r2SCAN predicts that orthorhombic GeNi (Pnma) (+2% uniaxial strain along [001]) has a lowest Γ-point phonon frequency excluding acoustic modes (imaginary reported as negative) of 104.2 cm-1.
PBEsol gives CN₂NbZr₂ (Imm2) (on the lattice of HfZr2CN2) a computed band gap Eg of 0.00 eV.
r2SCAN gives Cu₄HfPt (F-43m) a N(E) within ~0.2 eV of EF of 0.402 states/eV per atom.
HSE06 gives W3Te (Pm-3n) a computed band gap Eg of 0.00 eV.
PBEsol predicts that Cd₄S₅Zn (I-4m2) (remark: without LO-TO splitting) has an ω_max(Γ) of 300 cm-1.
PBEsol gives MgSe₃TeZn₃ (Amm2) a hole conductivity effective mass (directional harmonic mean) of 0.260 m₀.
r2SCAN predicts that AlB2-type Si₂Y (+2.4% shear strain between [0001] and [1-100]) has an avg. NN distance rNN of 2.586 Å, a shortest Y–neighbor distance in the first coordination shell of 3.049 Å and a longest center-to-vertex distance in the Y coordination polyhedron of 3.122 Å.
r2SCAN predicts that CsNi₂O₄Rb₃ (Amm2) has a volume per atom of 23.6 Å³ per atom.
SevenNet-l3i5 (machine-learned potential) predicts that RuO2 (P42/mnm) (+1.5% biaxial strain in the (110) plane) has an energy difference ΔE with respect to the unstrained lattice of 8.455 meV/atom and a mean in-plane normal stress in the tension-positive convention of 8.223 GPa.
PBEsol predicts that Ta3In (P63/mmc) has a volume per atom of 18.4 Å³ per atom.
HSE06 predicts that MoTaN (P4/nmm) has a computed band gap Eg of 0.00 eV.
PBEsol predicts that AuHRb₂ (R-3m) (remark: doubtful) has an electron effective mass of 0.34 m₀.
PBEsol gives CdGa₂O₄ (P-42m) (+2.4% biaxial strain in the (001) plane) a lowest Γ-point phonon frequency excluding acoustic modes (imaginary reported as negative) of 89.61 cm-1, a mean high-frequency relative permittivity of 4.035 and a polarization-averaged long-wavelength refractive index of 2.009.
PBEsol+DMFT gives BaNiZn (P-6m2) a largest lasting magnetic moment of any d shell in the paramagnetic regime of 0.029 Bohr magnetons, a maximum instantaneous local moment of a d shell of 0.845 Bohr magnetons and a quasiparticle mass enhancement of 1.105.
PBEsol gives CsNbO₃ (R3m) a max. Γ phonon freq. (computed cell) of 809.7 cm-1.
PET-OMat-S (machine-learned potential) predicts that Al₃Ti₄ (I4/mmm) has an incompressibility of 100 GPa.